brownmillerite-type Al<sub>2</sub>Ca<sub>2</sub>O<sub>5</sub>, Hg dopant on an Al site (4-fold site), 1 in every 8 substituted / LDA (remark: doubtful: the moment doesn't fit the electron count, so bands are partly filled on this k-mesh) / total magnetic moment per cell 0.777 Bohr magnetons / largest on-site spin moment 0.091 Bohr magnetons
InP (space group P42/mnm), (001) surface, 10.4 Å film / PBEsol / EA 4.39 eV [lab value: InP (F-43m): electron affinity = 4.4 eV (300 K)]
RhNb (space group P2/m), Au dopant on a Rh site (site 2 of 2), 1 in every 12 substituted / PET-MAD-S 1.6 (machine-learned potential) / ΔE<sub>sub</sub> 0.63 eV
CuMg<sub>5</sub>, (10-10)-oriented film, ~9 Å thick ({11-20} of the parent hexagonal lattice), outermost Mg replaced by Ag / r2SCAN (remark: doubtful) / work function 4.20 eV
ordered Hf<sub>0.75</sub>Ti<sub>0.25</sub>Se<sub>2</sub> (space group R-3m), neutral O interstitial, 24-atom supercell, referenced to the pure elements / r2SCAN+D3(BJ) / energy of formation -1.84 eV
Bi<sub>5</sub>Sn<sub>2</sub>Sr<sub>4</sub>(001) (space group P2/m), d<sub>slab</sub> = 9.9 Å / r2SCAN+SOC / work function 3.71 eV
Cu<sub>2</sub>SO<sub>5</sub> (space group C2/m), P dopant on an O site (site 3 of 4), 1 in every 20 substituted / r2SCAN / computed widest gap in the density of states around E<sub>F</sub> 0.488 eV / computed occupied-unoccupied gap 0.488 eV
Mo<sub>3</sub>VTa<sub>2</sub>(101) (space group P4/mmm), d<sub>slab</sub> = 6.0 Å / HSEsol / work function 3.81 eV
ZnBa<sub>2</sub>O<sub>3</sub> (space group C2/c), As dopant on an O site (site 1 of 4), 1 in every 12 substituted / PBEsol (remark: doubtful) / total magnetic moment per cell 0.500 Bohr magnetons / largest on-site spin moment 0.166 Bohr magnetons
IrTaO<sub>4</sub>(001) (space group C2/m), d<sub>slab</sub> = 12.7 Å / PBEsol / ionization potential (IP) 4.25 eV
Sn<sub>3</sub>Pd<sub>2</sub> (space group P6<sub>3</sub>/mmc) / HISS / average DOS within approximately ±0.2 eV of the Fermi level 0.255 states/eV per atom
TiNbAl (space group P63/mmc) / MACE-MPA-0 (machine-learned potential) (remark: without LO-TO splitting) / maximum zone-center phonon frequency (no LO-TO splitting) 348 cm-1